Calculated properties

1. CuGa₃As₂Se₂ [P-4m2, no. 115], cobalt at the copper position (CoCu), 1/4 substitution: DFT-HSE06 (remark: doubtful: the moment doesn't fit the electron count, so bands are partly filled on this k-mesh) calculated largest gap near E_F 0.986 eV, calculated E_LUMO − E_HOMO 0.000 eV, total magnetization of the cell 2.75 Bohr magnetons, largest local spin magnetic moment μ_spin 2.359 Bohr magnetons
2. ordered CdS₀.₂₅Te₀.₇₅ [R3m, no. 160]: M05-2X calculated largest gap near E_F 3.270 eV, calculated E_LUMO − E_HOMO 3.270 eV
3. Cd₅ZnSe₅Te [P3, no. 143], arsenic at the selenium position (AsSe) (site 2 of 3), 1/15 substitution: DD-PBE0 (remark: doubtful: the k-mesh, or the interpolation on it, may be too coarse) calculated largest gap near E_F 0.582 eV
4. Pb7Se4Te3 [Cm]: DFT-HSE06 calculated largest gap near E_F 0.809 eV, calculated E_LUMO − E_HOMO 0.809 eV
5. ordered Sc₀.₂₅In₀.₅Al₀.₂₅N [R-3m, no. 166], neutral indium on the scandium site (InSc), 32-atom simulation cell: HSEsol calculated largest gap near E_F 2.512 eV, calculated E_LUMO − E_HOMO 2.512 eV
6. Fr₃LuF₆ [I4/m, no. 87], neutral vacant francium site (VFr) (8-fold site), 30-atom simulation cell: DFT-HSE06 calculated largest gap near E_F 7.144 eV, calculated E_LUMO − E_HOMO 0.000 eV, total magnetization of the cell 1 Bohr magnetons, largest local spin magnetic moment μ_spin 0.103 Bohr magnetons
7. cubic TlMnCl₃, neutral vacant chlorine site (VCl), 30-atom simulation cell: DFT-PBEsol (remark: doubtful) calculated largest gap near E_F 1.962 eV, calculated E_LUMO − E_HOMO 0.000 eV
8. Sr₃VSi₂O₈ [P-3m1, no. 164], neutral vanadium on the silicon site, 42-atom simulation cell: DFT-HSE06 (remark: doubtful) calculated largest gap near E_F 1.801 eV